Computed values

LuNbO4 (lutetium niobate) (space group No. 216) by BEEF-vdW -> K_0 67 GPa
Ga2 Ir1 Sc1 (space group No. 63), at 4.5 GPa by PET-OMat-S (machine-learned potential) -> volume 16.5 A^3/atom
MgWS4 (space group C2/c) by evGW0@r²SCAN -> calculated energy gap 1.69 eV
CsRbAg2BrCl3 (space group Cm) by PET-MAD-S 1.6 (machine-learned potential) -> formation energy -1.42 eV per atom
Cu5Si (space group P-62m) by MN12-SX -> D(E) averaged from about 0.2 eV below to about 0.2 eV above E_F 0.237 states/eV per atom
Al1 Ta2 Zn1 (space group No. 38), +3% biaxial strain in the (001) plane by HSEsol -> volume 16.6 A^3/atom
Al1 Ba1 In1 Te4 (space group No. 125) by PET-MAD-S 1.6 (machine-learned potential) -> elastic stiffness constant C44 12.24 GPa, polycrystalline Poisson's ratio ν (Hill average) 0.266, longitudinal sound velocity v_l (polycrystalline) 2.786 km s⁻¹, aggregate shear-wave velocity V_S 1.573 km s⁻¹, Θ_D (elastic) 155.0 K
TiAs2O6F2 (space group P-3) by SevenNet-l3i5+D3(BJ) (machine-learned potential) -> formation energy -1.87 eV per atom
Al1 B2 Ga1 N4 (space group No. 6) by PBEsol -> hole effective mass (harmonic mean over directions) 0.756 mₑ, VRH shear modulus G 173.2 GPa, Young's modulus E in the Hill approximation 426.7 GPa, polycrystalline Poisson's ratio ν (Hill average) 0.231, empirically predicted hardness H_V 26.16 GPa
Mo1 Pt2 W1 (space group No. 123) by OFR2 -> D(E) averaged from about 0.2 eV below to about 0.2 eV above E_F 0.796 states/eV per atom, avg. Fermi velocity v_F 3.233 10⁵ m/s, relative total energy (Pmm2 phase taken as zero) 68.83 meV/atom
Ag1 C1 Lu2 (space group No. 166) by HSE06 -> formation energy -0.32 eV per atom
Y2ZnAl (space group Amm2) by PET-MAD-S 1.6 (machine-learned potential) -> lowest optical-branch frequency at the BZ center (negative for an imaginary mode) 108.4 1/cm